1. NbS4 in C2/c, T = 600 K: r2SCAN+rVV10 lattice thermal conductivity within one 100 nm grain (a) 4.4 W/(m K), lattice thermal conductivity within one 100 nm grain (b) 0.46 W/(m K), lattice thermal conductivity within one 100 nm grain (c) 0.55 W/(m K)